pair of neutral Ni and Ta atoms in vacuum, energies in the center-of-mass system, classical scattering by the repulsive branch of the lowest state identified / scalar-relativistic ωB97M-V (remark: not checked against measurements) / momentum-transfer cross section (at 100 eV) 3.96 Å² / momentum-transfer cross section (at 300 eV) 2.63 Å² / momentum-transfer cross section (at 1000 eV) 1.55 Å² / momentum-transfer cross section (at 3000 eV) 0.874 Å²
polar orthorhombic (Pca21) HfO₂ with B on 6.25% of the cation sites and compensating vacancies on 1.56% of the O sites, zero stress, one Hf₃₀B₂O₆₃ special quasirandom structure (SQS) / DFT-HSE06 (remark: not checked against measurements) / calculated band gap (counting any defect levels) 5.65 eV
the gas-phase dissociative electron attachment e⁻ + SbO2F → SbO2⁻ + F / CCSD(T)//ωB97X-D3(BJ) (remark: not checked against measurements) / thermochemical threshold energy at 0 K 0.27 eV
the gas-phase dissociative electron attachment e⁻ + YCl3(PH3) → YCl2(PH3) + Cl⁻ / r²SCAN-D4//ωB97X-D3(BJ) (remark: not checked against measurements) / thermochemical threshold energy at 0 K 2.02 eV
e + RuBr₂(CO)₃ → CO + RuBr₂(CO)₂+ + 2e (dissociative ionization, gas phase) / PBE0-D3(BJ)//ωB97X-D3(BJ) (remark: not checked against measurements; a ground state's spin is unsure) / thermochemical threshold energy at 0 K 10.37 eV
O₂Zr in Pca2₁, #29, Ru at the Zr position, each chemical potential set to the energy per atom of the pure element / r²SCAN with HSE06 band edges (remark: not checked against measurements) / formation energy with Fermi level in mid gap 9.06 eV / most stable charge with Fermi level in mid gap 0.00 e
gas-phase ion-pair formation e⁻ + PhPO3H2 → C6H6O3P⁺ (SMILES [O]P(=O)(O)c1ccccc1) + H⁻ + e⁻, parent molecule: phenylphosphonic acid / r²SCAN-D4//ωB97X-D3(BJ) (remark: not checked against measurements; a ground state's spin is unsure) / thermochemical threshold energy at 0 K 13.47 eV
gas-phase dissociative ionization e⁻ + HfF2(NMe2) → HfF2 + NMe2⁺ + 2 e⁻ / PBE0-D3(BJ)//ωB97X-D3(BJ) (remark: not checked against measurements; the spin-orbit correction may lower a closed shell slightly too much; a ground state's spin is unsure; the ion is taken intact, though it has a lower isomer) / thermochemical threshold energy at 0 K 12.71 eV
Ti adatom on Al-terminated Cmmm Al2Ti(001), minimum-energy unreconstructed termination, axis convention a < b / DFT-r2SCAN (remark: not checked against measurements; its lowest form is Ti on Al's site plus Al adatom; uses lower magnetic states in which it wasn't relaxed; this ideal face wouldn't be stable in equilibrium) / effective formation energy (against the bulk, stoichiometric crystal at 300 °C) 0.79 eV
monolayer 1T-HfS₂ (free-standing) containing OH_S / r²SCAN+rVV10 + SOC (remark: a shallow level, mostly set by the cell's size; depends on the cell's size; such values missed their lab check) / transition level above valence band (+1/0) 1.35 eV / transition level below conduction band (+1/0) 0.21 eV / transition level relative to the vacuum level (+1/0) -5.29 eV
gas-phase DEA reaction SiCl(NCO) + e⁻ → Si(NCO)⁻ + Cl / B2GP-PLYP-D3(BJ)//ωB97X-D3(BJ) (remark: not checked against measurements) / thermochemical threshold energy at 0 K 3.17 eV
amorphous SiOₓ (x = 1.5) containing one interstitial Sn atom, defect charge 0, ensemble average over cells / DD-PBE0 on r²SCAN geometries (remark: not checked against measurements; the glass is a bond-switching model; an electronic state is unsure) / barrier to migrate 10 Å from its lowest site 1.82 eV